Computed values

| crystal | space group | functional | result |
|---|---|---|---|
| MnFe3PtNi3 | Imm2 | PBEsol+DMFT | largest persistent d-electron local moment in the paramagnet 3.455 Bohr magnetons; maximum equal-time d-shell moment 3.639 Bohr magnetons |
| Ti₆SiC₂F₆ | P3̄1m, #162 | PBEsol+DMFT | largest persistent d-electron local moment in the paramagnet 0.096 Bohr magnetons; maximum equal-time d-shell moment 1.498 Bohr magnetons; effective mass enhancement 1.220 |